We ran DFT-r2SCAN on rhombohedral Ag1 Al6 [No. 148] and found that its interband ε2 (3 eV) is 10 and its interband ε2 (5 eV) is 2.0. We ran DFT-r2SCAN on tetragonal Bi2 La1 Ni2 [No. 129] and found that its interband ε2 (0.5 eV) is 76, its interband ε2 (0.75 eV) is 44, its interband ε2 (1 eV) is 29, its interband ε2 (1.25 eV) is 16, its interband ε2 (1.5 eV) is 16 and its interband ε2 (2 eV) is 16. We ran DFT-r2SCAN on hexagonal As4 La1 Ni6 [No. 187] and found that its interband ε2 (0.5 eV) is 99, its interband ε2 (0.75 eV) is 46, its interband ε2 (1 eV) is 28, its interband ε2 (1.25 eV) is 18, its interband ε2 (1.5 eV) is 17 and its interband ε2 (2 eV) is 16. When BaLa5In4 [P4/mmm] is calculated with DFT-r2SCAN, the interband ε2 (3 eV) is 9.2 and the interband ε2 (5 eV) is 4.8. We ran DFT-r2SCAN on tetragonal Ga1 Pt4 Sn1 [No. 123] and found that its interband ε2 (3 eV) is 9.4 and its interband ε2 (5 eV) is 6.6. We ran DFT-r2SCAN on Nb3V3Ir2 [Pmm2] and found that its interband ε2 (0.5 eV) is 83, its interband ε2 (0.75 eV) is 85, its interband ε2 (1 eV) is 61, its interband ε2 (1.25 eV) is 47, its interband ε2 (1.5 eV) is 48 and its interband ε2 (2 eV) is 39. When hexagonal Hg3 Sr1 [No. 194] is calculated with DFT-r2SCAN, the interband ε2 (0.5 eV) is 105, the interband ε2 (0.75 eV) is 37, the interband ε2 (1 eV) is 17, the interband ε2 (1.25 eV) is 11, the interband ε2 (1.5 eV) is 7.0 and the interband ε2 (2 eV) is 9.2. When monoclinic Cu3 Ge2 Sc1 [No. 12] is calculated with DFT-r2SCAN, the interband ε2 (0.5 eV) is 50, the interband ε2 (0.75 eV) is 37, the interband ε2 (1 eV) is 29, the interband ε2 (1.25 eV) is 29, the interband ε2 (1.5 eV) is 26 and the interband ε2 (2 eV) is 20. When tetragonal Am1 Sb1 Sc1 [No. 129] is calculated with r2SCAN+rVV10, the interband ε2 (0.5 eV) is 23, the interband ε2 (0.75 eV) is 17, the interband ε2 (1 eV) is 12, the interband ε2 (1.25 eV) is 11, the interband ε2 (1.5 eV) is 8.6 and the interband ε2 (2 eV) is 8.4. We ran DFT-r2SCAN on Tm2CdGe2 [P4/mbm] and found that its interband ε2 (3 eV) is 20 and its interband ε2 (5 eV) is 8.9. When Mo2N [I41/amd] is calculated with DFT-r2SCAN, the interband ε2 (3 eV) is 29 and the interband ε2 (5 eV) is 14. We ran DFT-r2SCAN on orthorhombic Pd3 Rh1 Si2 [No. 26] and found that its interband ε2 (0.5 eV) is 50, its interband ε2 (0.75 eV) is 31, its interband ε2 (1 eV) is 24, its interband ε2 (1.25 eV) is 26, its interband ε2 (1.5 eV) is 27 and its interband ε2 (2 eV) is 18. When rhombohedral Cu1 Rh3 Y2 [No. 166] is calculated with DFT-r2SCAN, the interband ε2 (3 eV) is 14 and the interband ε2 (5 eV) is 7.5. We ran DFT-r2SCAN on tetragonal Cu1 Ir1 Zr4 [No. 123] and found that its interband ε2 (0.5 eV) is 78, its interband ε2 (0.75 eV) is 62, its interband ε2 (1 eV) is 51, its interband ε2 (1.25 eV) is 40, its interband ε2 (1.5 eV) is 25 and its interband ε2 (2 eV) is 27. When MgCuAu2 [Fm-3m] is calculated with DFT-r2SCAN, the interband ε2 (0.5 eV) is 56, the interband ε2 (0.75 eV) is 28, the interband ε2 (1 eV) is 21, the interband ε2 (1.25 eV) is 9.0, the interband ε2 (1.5 eV) is 5.7 and the interband ε2 (2 eV) is 5.8. When tetragonal Au3 La2 Mg1 Zn4 [No. 115] is calculated with DFT-r2SCAN, the interband ε2 (3 eV) is 8.4 and the interband ε2 (5 eV) is 6.7. When hexagonal Au1 Rh2 Zn3 Zr3 [No. 189] is calculated with DFT-r2SCAN, the interband ε2 (3 eV) is 14 and the interband ε2 (5 eV) is 9.5. We ran r2SCAN+rVV10 on monoclinic Cs1 Pd1 Se1 [No. 12] and found that its interband ε2 (3 eV) is 2.1 and its interband ε2 (5 eV) is 5.2. When orthorhombic La2 Mg4 Pt1 Rh1 [No. 38] is calculated with DFT-r2SCAN, the interband ε2 (0.5 eV) is 61, the interband ε2 (0.75 eV) is 43, the interband ε2 (1 eV) is 29, the interband ε2 (1.25 eV) is 22, the interband ε2 (1.5 eV) is 22 and the interband ε2 (2 eV) is 21. We ran DFT-r2SCAN on hexagonal Mg1 N1 Y2 [No. 194] and found that its interband ε2 (0.5 eV) is 64, its interband ε2 (0.75 eV) is 61, its interband ε2 (1 eV) is 35, its interband ε2 (1.25 eV) is 17, its interband ε2 (1.5 eV) is 16 and its interband ε2 (2 eV) is 9.7. We ran DFT-r2SCAN on tetragonal In1 La5 Ru2 [No. 140] and found that its interband ε2 (0.5 eV) is 67, its interband ε2 (0.75 eV) is 54, its interband ε2 (1 eV) is 43, its interband ε2 (1.25 eV) is 39, its interband ε2 (1.5 eV) is 32 and its interband ε2 (2 eV) is 25. We ran DFT-r2SCAN on orthorhombic Au5 Sb1 Sr6 [No. 71] and found that its interband ε2 (0.5 eV) is 55, its interband ε2 (0.75 eV) is 25, its interband ε2 (1 eV) is 14, its interband ε2 (1.25 eV) is 14, its interband ε2 (1.5 eV) is 14 and its interband ε2 (2 eV) is 10. When cubic Sn2 Zn1 [No. 225] is calculated with DFT-r2SCAN, the interband ε2 (0.5 eV) is 123, the interband ε2 (0.75 eV) is 55, the interband ε2 (1 eV) is 32, the interband ε2 (1.25 eV) is 25, the interband ε2 (1.5 eV) is 25 and the interband ε2 (2 eV) is 6.8. When tetragonal La4 O1 Zn2 [No. 139] is calculated with DFT-r2SCAN, the interband ε2 (0.5 eV) is 15, the interband ε2 (0.75 eV) is 33, the interband ε2 (1 eV) is 39, the interband ε2 (1.25 eV) is 34, the interband ε2 (1.5 eV) is 27 and the interband ε2 (2 eV) is 21.